First-principles data

When the etch step (*O)2Si(OH)2 + HCOOH(g) → (*O)Si(OCHO)(OH)2 + *OH (HCOOH breaking the Si-O back bond; once the site has reacted with 1 H2O) on amorphous SiO2 with a surface OH concentration of 4.1 × 10¹⁴ cm⁻² (scission of the 1.63 Å bond at the Si with starting Si-O bonds of 1.61, 1.63, 1.63 and 1.63 Å, in-plane cell area 1.45 nm²) is calculated with r2SCAN+rVV10 (remark: one patch of a glass that a learned potential made; one site of one small amorphous model; the surface is metastable, as it has a lower form), the length of the new Si-O bond in the product is 1.67 Å and the length of the new O-H bond in the product is 0.98 Å.